DFT results

Calculations on an F atom (bonded to Si of the surface) of reacted ClF3 (split into ClF (with no bond to the surface), CH3F (with CH3 from the slab, with no bond to the surface) and F (on Si)) on amorphous SiO<sub>2</sub> bearing 4.1 silicon-bound CH<sub>3</sub> groups per square nanometer (surface coverage 0.69 nm⁻²) with r2SCAN on r2SCAN+rVV10 geometries (remark: one small patch, and a learned potential made the glass; other products may be lower) yield a Bader charge on F in the ground state of -0.82 e, a net Bader charge of the core-ionized fluorine atom, core-hole charge included of 0.00 e and a ΔN<sub>Bader</sub> of the adsorbate (core-hole state minus ground state, overestimates charge transfer) of 0.16.

With r2SCAN on r2SCAN+rVV10 geometries, we obtain for an F atom (bonded to Si; F-Si 1.62 Å) of intact adsorbed SiF4 on amorphous Si<sub>3</sub>N<sub>4</sub> surface with 4.3 NH<sub>2</sub> and 4.3 NH groups per nm² (surface coverage 0.86 nm⁻²) (remark: one small patch, and a learned potential made the glass; the surface is metastable, as it has a lower form; at best metastable, as a reacted form is lower) a Bader charge on F in the ground state of -0.84 e, a net Bader charge of the core-ionized fluorine atom, core-hole charge included of 0.00 e and a ΔN<sub>Bader</sub> of the adsorbate (core-hole state minus ground state, overestimates charge transfer) of 0.08.

With r2SCAN on r2SCAN+rVV10 geometries, we obtain for a surface F atom (bonded to Al, and to Hf of the adsorbate; 0.5 Å below the adsorbate-free surface's top heavy atom; one of 2 alike) beside reacted HfCl4 (split into Cl3Hf (on F and O) and Cl (on Al)) on F-terminated amorphous Al<sub>2</sub>O<sub>3</sub> (7.2 F nm⁻²) (surface coverage 0.90 nm⁻²) (remark: one small patch, and a learned potential made the glass; the surface is metastable, as it has a lower form; other products may be lower) a Bader charge on F in the ground state of -0.85 e, a net Bader charge of the core-ionized fluorine atom, core-hole charge included of -0.04 e and a highest minus lowest initial-state F 1s core-level shift (CLS) among like atoms of 0.26 eV.

Calculations on an F atom (bonded to Zn and Ga of the surface) of reacted CF2 (split into CF (on Ga and O) and F (on Ga and Zn)) on pristine am-InGaZnO<sub>4</sub> surface (surface coverage 0.86 nm⁻²) with r2SCAN on r2SCAN+rVV10 geometries (remark: one small patch, and a learned potential made the glass; other products may be lower) yield a Bader charge on F in the ground state of -0.78 e, a net Bader charge of the core-ionized fluorine atom, core-hole charge included of -0.03 e and a ΔN<sub>Bader</sub> of the adsorbate (core-hole state minus ground state, overestimates charge transfer) of 0.22.

With r2SCAN on r2SCAN+rVV10 geometries, we obtain for an F atom (bonded to Si of the surface; one of 3 alike) of reacted SF4 (split into FS (on Si) and 3 × F (on Si)) on p(2×2) asymmetric-dimer reconstruction of clean Si(100) (surface coverage 0.85 nm⁻²) (remark: other products may be lower) a Bader charge on F in the ground state of -0.85 e, a net Bader charge of the core-ionized fluorine atom, core-hole charge included of -0.05 e, a ΔN<sub>Bader</sub> of the adsorbate (core-hole state minus ground state, overestimates charge transfer) of 0.14 and a highest minus lowest initial-state F 1s core-level shift (CLS) among like atoms of 0.41 eV.

With r2SCAN on r2SCAN+rVV10 geometries, we obtain for an F atom (bonded to C) of intact adsorbed CF on bare CoSi2(111), ending in a Si-Co-Si trilayer (coverage 0.91 per nm²) (remark: at best metastable, as a reacted form is lower; a bond of the surface opens) a Bader charge on F in the ground state of -0.65 e, a net Bader charge of the core-ionized fluorine atom, core-hole charge included of 0.01 e and a ΔN<sub>Bader</sub> of the adsorbate (core-hole state minus ground state, overestimates charge transfer) of 0.66.

Calculations on an F atom (bonded to N; one of 3 alike) of intact adsorbed NF3 on bare Ir(111) (coverage 0.98 per nm²) with r2SCAN on r2SCAN+rVV10 geometries (remark: at best metastable, as a reacted form is lower) yield a Bader charge on F in the ground state of -0.28 e, a net Bader charge of the core-ionized fluorine atom, core-hole charge included of 0.12 e and a ΔN<sub>Bader</sub> of the adsorbate (core-hole state minus ground state, overestimates charge transfer) of 0.78.

Calculations on an F atom (in ClF, which has no bond to the surface; bonded to Cl; accepting an H bond from O) of reacted ClF3 (split into ClF (with no bond to the surface) and 2 × F (on Hf)) on a-HfO<sub>2</sub> (6.7 OH/nm²) (surface coverage 0.84 nm⁻²) with r2SCAN on r2SCAN+rVV10 geometries (remark: one small patch, and a learned potential made the glass; other products may be lower) yield a Bader charge on F in the ground state of -0.48 e.

With r2SCAN on r2SCAN+rVV10 geometries, we obtain for an F atom (bonded to 3 W of the surface; one of 2 alike) of reacted ClF3 (split into Cl (on W) and 3 × F (on W)) on W(110) (clean surface) (surface coverage 0.88 nm⁻²) (remark: other products may be lower) a Bader charge on F in the ground state of -0.74 e, a net Bader charge of the core-ionized fluorine atom, core-hole charge included of -0.08 e, a ΔN<sub>Bader</sub> of the adsorbate (core-hole state minus ground state, overestimates charge transfer) of 0.37 and a highest minus lowest initial-state F 1s core-level shift (CLS) among like atoms of 0.17 eV.

With r2SCAN on r2SCAN+rVV10 geometries, we obtain for an F atom (in C2H6FSi; bonded to Si, and to Ru of the surface) of reacted SiMe3F (split into C2H6FSi (on Ru) and CH3 (on Ru)) on bare, unpassivated (110) RuAl (surface coverage 1.00 nm⁻²) (remark: other products may be lower) a Bader charge on F in the ground state of -0.85 e, a net Bader charge of the core-ionized fluorine atom, core-hole charge included of -0.10 e and a ΔN<sub>Bader</sub> of the adsorbate (core-hole state minus ground state, overestimates charge transfer) of 0.56.

Calculations on an F atom (in F3W; bonded to W) of the adsorbed product of the step WF4* → WF3* + F* (earlier: WF6 dissociates at its bond to F, then the fragment gives F to the face) on Ru(0001) (clean surface) (surface coverage 0.99 nm⁻²) with r2SCAN on r2SCAN+rVV10 geometries (remark: the product may have lower forms) yield a Bader charge on F in the ground state of -0.62 e, a net Bader charge of the core-ionized fluorine atom, core-hole charge included of 0.02 e and a ΔN<sub>Bader</sub> of the adsorbate (core-hole state minus ground state, overestimates charge transfer) of 0.91.

Calculations on F<sub>i</sub> in titanium trialuminide in I4/mmm, No. 139 (energetically preferred site, F with 2 Al and 1 Ti neighbors) with DFT-r2SCAN yield a QTAIM atomic charge q(F) of -1.04 e and a V<sub>Bader</sub>(F) of 9.8 Å^3.